First-principles data

C1 Fe4 Sn1 Ti2 (P4/mmm, tetragonal) by LDA (remark: doubtful: the cell and its end members may not have kept one structure) → energy of mixing from TiFe2Sn and TiFe2C in the Fm-3m structure 148.7 meV/atom